Calculated properties

Within LDA, substitutional phosphorus on the arsenic site (PAs) in a sheet of WAsBr (+2% in-plane biaxial strain, 1 in 12 substituted) (remark: doubtful: it includes the strain energy of another functional's geometry) is found to have a substitutional energy of -0.16 eV.
Within PBE+D3(BJ), substitutional phosphorus on the selenium site (PSe) in zinc-blende cadmium(II) selenide (substituted fraction x = 1/16) (remark: doubtful: it includes the strain energy of another functional's geometry) is found to have a substitutional energy of 2.01 eV.
Within PET-OMat-S (machine-learned potential), Cl substituting for C in TiWC2 (R-3m) (1 in 26) is found to have a substitutional energy of 0.90 eV.
Substitutional chlorine on the fluorine site (ClF) in fluorite calcium difluoride (substituted fraction x = 1/32) was studied in r2SCAN, where its substitutional energy equals 3.49 eV.
Within LDA, substitutional indium on the aluminum site (InAl) in copper aluminum selenide (Amm2, no. 38) (substituted fraction x = 1/9) is found to have a substitutional energy of 0.74 eV.
Ga substituting for Hf (site 1 of 2) in HfSeS (P3m1) (1 in 8) was studied in r2SCAN+D3(BJ), where its substitutional energy equals 4.62 eV.
Within SevenNet-0+D3(BJ) (machine-learned potential), substitutional chlorine on the oxygen site (ClO) (4-fold site) in A-type lanthanum sesquioxide (substituted fraction x = 1/18) is found to have a substitutional energy of 3.18 eV.
Within r2SCAN+SOC, substitutional scandium on the hafnium site (ScHf) (8-fold site) in Hf₅GaSn₃ (P6₃/mcm, no. 193) (substituted fraction x = 1/20) (remark: doubtful: it includes the strain energy of another functional's geometry) is found to have a substitutional energy of -0.16 eV.
Within PBEsol, substitutional tin on the gallium site (SnGa) in ordered In₀.₇₅Ga₀.₂₅As (P4̄3m, no. 215) (substituted fraction x = 1/4) (remark: doubtful: it includes the strain energy of another functional's geometry) is found to have a substitutional energy of 0.88 eV.
Substitutional sulfur on the bismuth site (SBi) in Ca₃TiCBi₂ (P6̄m2, no. 187) (substituted fraction x = 1/8) was studied in MACE-MPA-0 (machine-learned potential), where its substitutional energy equals -1.41 eV.
Within SevenNet-0+D3(BJ) (machine-learned potential), S substituting for As (site 3 of 3) in Al6PAs3Sb2 (P1) (1 in 6) is found to have a substitutional energy of -0.75 eV.
Substitutional cadmium on the magnesium site (CdMg) (site 2 of 3) in ordered Mg₀.₃₇₅Zn₀.₆₂₅O (Imm2, no. 44) (substituted fraction x = 1/6) was studied in MACE-MPA-0 (machine-learned potential), where its substitutional energy equals 3.44 eV.